Calculated properties

When the initial uptake of (ethylcyclopentadienyl)(pyrrolyl)ruthenium with no inhibitor on clean Ru(0001) vs. AlN(0001) with 75% of the surface Al atoms terminated by NH₂ and 25% by NH₃ (partial pressure of the precursor: 10 Pa) is calculated with transition-state theory on r2SCAN+rVV10 (no better than guessing on published processes) (remark: this method missed its lab check on sticking probabilities; first steps on ideal surfaces, not a film's selectivity; this approach missed its lab check on selectivity; uptake on AlN may be too high; uptake on Ru(0001) may be too high), the orders of magnitude by which uptake on Ru(0001) is faster than on AlN at 150 °C is 21.9, the orders of magnitude by which uptake on Ru(0001) is faster than on AlN at 250 °C is 18.6 and the orders of magnitude by which uptake on Ru(0001) is faster than on AlN at 350 °C is 16.2.